DFT results

At the one-shot HSE06 on r²SCAN+rVV10 orbitals and geometries level, a vacuum-separated ZrO2 (001) slab containing 6 cation planes and constructed from the nonpolar orthorhombic structure (space group Pbcn) (top and bottom surfaces each with 2 H2O added per 28 Å², Miller indices of the 5.0 × 5.6 × 5.2 Å cell) (remark: the same calculation in r2SCAN+rVV10 missed its lab check; the Pbcn crystal isn't quite a minimum; it may have no barrier to the lower form; rough, as the bare film leaves this phase; only metastable) shows a mean H2O uptake energy per molecule, relative to the adsorbate-free film (negative if downhill) of -1.454 eV. At the r²SCAN on r²SCAN+rVV10 geometries level, a slab model of the tetragonal Hf0.5Zr0.5O2 (112) surface (P42/nmc, free-standing, 8 cation layers) (Miller indices referred to a 3.6 × 3.6 × 5.2 Å cell, alternating Hf and Zr planes, 3 O adsorbed as peroxide per 37 Å² cell on each surface) (remark: not checked against measurements; it may have no barrier to the lower form; rough, as the bare film leaves this phase; only metastable) shows an energy of the peroxide-bearing film minus that of the bare film and the O2 consumed, per added O of 0.487 eV. At the r²SCAN+rVV10 level, a free-standing (001) film of 2 cation layers cut from polar orthorhombic (Pca21) HfO2 (polar axis c, 1×2 cell, with 1 × (O²⁻ added on the positive face and O²⁻ taken off on the negative face) per 52 Å² cell, faces named by its polarization as cut) (remark: not checked against measurements; the film left that phase as it relaxed, and what it became depends on the search; rough, as the bare film leaves this phase) shows a total-energy difference from the pristine slab per charge pair introduced at the surfaces (negative = stabilizing) of -0.175 eV.